Calculated properties

r²SCAN predicts that VFe2 in I4/mmm has a V/N of 12 A^3/atom.

r2SCAN+rVV10 gives C6H11NO2 in P-1 a G of 7.2 GPa, a modulus of elasticity of 18.9 GPa, a Poisson's ratio of 0.31, a crystallographic density D_x of 1.43 g/cm3, a bulk modulus B of 13.7 GPa and a universal anisotropy of 5.5.

r2SCAN+rVV10 predicts that CsNaS in P4/nmm has an energy spacing of the two uppermost valence bands of 0.00 eV.

r2SCAN+rVV10 shifted to the HSE06 gap gives RuTl3Br7 in P1 a n(589 nm) at 53° from the a axis of 2.60, a n(589 nm) at 38° from the a axis of 2.48 and a 589 nm refractive index along an indicatrix axis inclined at 31° to b of 2.69.

r²SCAN predicts that Ag5Sb in Amm2 has a mean atoms-in-molecules (AIM) basin volume for Ag of 18.1 Å^3 and a mean atoms-in-molecules (AIM) basin volume for Sb of 23.6 Å^3.

r2SCAN+rVV10 predicts that RbLiPuS3 in P21/m has a magnetisation μ_0M of 0.30 T.

r²SCAN gives Sn3PdY4 in Pmm2 a 4d orbital population per Y atom (occupied states) of 2.0, a normalized first moment of the occupied Y 4d projected density of states about E_F of -1.80 eV, a 4d orbital population per Pd atom (occupied states) of 9.3, a normalized first moment of the occupied Pd 4d projected density of states about E_F of -3.12 eV, a 5s orbital population per Sn atom (occupied states) of 1.3 and a normalized first moment of the occupied Sn 5s projected density of states about E_F of -7.62 eV.

r²SCAN predicts that Ga3RhY4 in Pmm2 has a G of 28.3 GPa, a modulus of elasticity of 75.4 GPa, a Poisson's ratio of 0.33, a crystallographic density D_x of 5.97 g/cm3, a bulk modulus B of 75.2 GPa and a universal anisotropy of 1.2.

r²SCAN predicts that InZn9Ag2 in R-3m has a d_NN(Zn–Zn) of 2.52 Å, a distance between the nearest silver and zinc atoms of 2.92 Å and a distance between the nearest zinc and indium atoms of 2.94 Å.

r²SCAN gives Sn2Ba5 in C2/c a 44 component of the elastic stiffness tensor in Voigt notation of 11.9 GPa, a 55 component of the elastic stiffness tensor in Voigt notation of 11.2 GPa, a 66 component of the elastic stiffness tensor in Voigt notation of 9.8 GPa, a 15 component of the elastic stiffness tensor in Voigt notation of 3.9 GPa, a 25 component of the elastic stiffness tensor in Voigt notation of 1.5 GPa and a 35 component of the elastic stiffness tensor in Voigt notation of 6.3 GPa.

r2SCAN+U predicts that PuBaCl6 in R-3 has a total magnetic moment per atom of 0.5 μB per atom.

r²SCAN predicts that Cd2Sb2O7 in Imma has an energy spacing of the two uppermost valence bands of 0.13 eV.

r2SCAN+rVV10 predicts that C14H14MnN4O4 in Iba2 has a formation energy relative to the convex hull of 244 meV atom⁻¹, an atomisation energy per atom of 4.97 eV per atom and a crystallographic density D_x of 1.73 g/cm3.

r²SCAN gives Zr5In3B in P63/mcm (remark: metallic, and in good metals electrons carry most of the heat) an electronic thermal conductivity at 300 K from the Wiedemann–Franz law (PBEsol) of 10 W/(m K), a bulk modulus divided by modulus of rigidity of 1.55, a longitudinal wave velocity of 5.12 km/s, a v_t of 3.01 km/s, a mean sound speed of 3.34 km/s, a Debye temperature of 362 K and a κ_ph,min of 0.82 W/(m K).

r²SCAN predicts that Pd6FeMn in P4/mmm has a total magnetic moment per atom of 1.2 μB per atom.

HSE predicts that Bi2MgBa2 in Cmc21 has a calculated energy gap of 0.9 eV.